Simulation summary

r2SCAN+U run on MnPaTiO₆ (C2/c) finished: electron mass (at 2° from [101]) = 2.0 m_e, electron mass (along b) = 2.3 m_e, electron mass (at 26° from [10−1]) = 20 m_e
DFT-r2SCAN run on Sc₂Zr₂O₇ (C2/m) finished: electron mass (at 20° from the normal to the bc plane) = 0.85 m_e, electron mass (at 20° from c) = 1.2 m_e, electron mass (along b) = 1.5 m_e
DFT-r2SCAN run on LaPdSbO6 (P312) finished: electron mass (in the ab plane) = 1.8 m_e, electron mass (along c) = 7.5 m_e
r2SCAN+U run on Ba₃Al₂UO₈ (P-3m1) finished: electron mass (in the ab plane) = 30 m_e
DFT-r2SCAN run on Rb₂TcH₉ (P-62m) finished: electron mass (in the ab plane) = 9.9 m_e, electron mass (along c) = 1.4 m_e
DFT-r2SCAN run on SrMg(SO₄)₂ (R-3) finished: electron mass (in the ab plane) = 0.48 m_e, electron mass (along c) = 0.53 m_e
DFT-r2SCAN run on X2-LSO (C2/c) finished: electron mass (at 14° from c) = 0.48 m_e, electron mass (along b) = 0.49 m_e, electron mass (at 14° from the normal to the bc plane) = 0.49 m_e
r2SCAN+rVV10 run on C₁₇H₁₉ClN₂O (P-1) finished: electron mass (along a) = 4.2 m_e, electron mass (at 4° from the normal to the ac plane) = 31 m_e